{"compound": "Ru9Ni", "space_group": "P-6m2", "system": "-2.4% biaxial strain in the (0001) plane", "method": "DFT (PBEsol)", "calculated band gap Eg [eV]": 0.0}
{"compound": "ordered Ge0.5Si0.5O2", "space_group": "I4_1md", "system": "biaxial ε∥ = +1.5%, (001) plane", "method": "PET-OMAD-S (machine-learned potential)", "average volume per atom [Å³ per atom]": 9}
{"compound": "Fe7Co", "space_group": "R-3m", "method": "hybrid DFT (HSE06)", "ΔHf [eV/atom]": -0.1}
{"compound": "CoNiSn6", "space_group": "R-3", "method": "DFT (PBEsol)", "density of states within about 0.2 eV of the Fermi energy [states/eV per atom]": 0.610}
{"compound": "CuAg", "space_group": "Pmma", "method": "hybrid DFT (HSE06)", "density of states within about 0.2 eV of the Fermi energy [states/eV per atom]": 0.263}
{"compound": "ScInGe", "space_group": "Cmcm", "method": "DFT (PBEsol)", "bulk modulus B [GPa]": 77}
{"compound": "SrAgBi", "space_group": "P-6m2", "method": "MS-PBEl", "density of states within about 0.2 eV of the Fermi energy [states/eV per atom]": 0.212, "Fermi-surface average of vF [10⁵ m/s]": 4.026}
{"compound": "La2CoAg", "space_group": "P2_1/m", "system": "-1.5% [010] uniaxial strain", "method": "DFT (r2SCAN)", "a-axis length [Å]": 5.925, "b-axis length [Å]": 4.478, "unit-cell edge length c [Å]": 8.170, "density ρ [g/cc]": 7.290, "mean distance to the closest neighbouring atom [Å]": 2.783, "minimum first-shell distance around La [Å]": 2.667}